First-principles data

crystal; case; theory; remark; result
hexagonal BN; nitrogen–boron divacancy, at the measured lattice, charge 0, atom: B with 2 N at 1.44 to 1.49 Å and 1 B at 1.94 Å, 1.3 Å from the defect; HSE06 ΔSCF on r2SCAN geometries; such values missed their lab check, which had only other elements; B 1s core-level shift relative to the perfect crystal -0.20 eV
β-Si3N4(0001) with 6.0 NH2 and 6.0 NH per nm²; B atom (bonded to 3 C, and to N of the surface) of intact adsorbed BMe3, coverage 0.67 per nm²; PBEsol ΔSCF on r2SCAN+rVV10 geometries; not checked against measurements; core-level B 1s binding-energy shift (relative to B bonded to 3 C in gaseous BMe3) -3.71 eV
Si(100)-p(2×2) (clean, buckled dimers); "B atom (in BCl2; bonded to 2 Cl, and to Si of the surface) of reacted BCl3 (split into BCl2 (on Si) and Cl (on Si)), adsorbed at a surface density of 0.85 × 10¹⁴ per cm²"; PBEsol ΔSCF on r2SCAN+rVV10 geometries; "not checked against measurements; other products may be lower; less sure, as electrons probably drifted into a level that the hole pulls down"; B 1s CLS relative to B coordinated to 3 Cl in an isolated BCl3 molecule -3.77 eV
bare Cu(111) surface; B atom (bonded to 2 Cl, and to 2 Cu of the surface) of intact adsorbed BCl2, adsorbed at a surface density of 1.14 × 10¹⁴ per cm²; RPBE ΔSCF on r2SCAN+rVV10 geometries; not checked against measurements; boron 1s core-electron binding energy shift (ΔCEBE) from B bonded to 3 Cl in gaseous BCl3, after addition of the work function of the surface without adsorbate -4.88 eV